Computed values

1. amorphous Si3N4 with 4.3 NH2 and 4.3 NH per nm², reaction [C6H4N3]* + HfCl4 → Cl* + [C6H4N3]HfCl3 at a full inhibitor layer of benzotriazole (bound by benzotriazole + NH2* → C6H4N3* + NH3; 3.4 per nm²), 1.16 nm² cell: r2SCAN+rVV10 (remark: one patch of a glass that a learned potential made; the slab has a lower form) QTAIM charge of the reacting Si atom at the transition state 3.02 e, QTAIM charge of the reacting N atom at the transition state -0.36 e, QTAIM charge of the reacting Hf atom at the transition state 2.47 e, QTAIM charge of the reacting Cl atom at the transition state -0.69 e
2. clean AlN(10-10), C atom (in CH3; bonded to 3 H, and to Al of the surface) of reacted AlMe2Cl (split into CH3AlCl (on Al and N) and CH3 (on Al)), 1.08 nm⁻² coverage: r2SCAN+rVV10 (remark: other products may be lower) shortest C-H bond distance 1.09 angstrom, d<sub>max</sub>(C–H) 1.10 angstrom, C–Al(surf) bond length 1.97 angstrom, height relative to the topmost heavy atom of the surface before adsorption 2.0 angstrom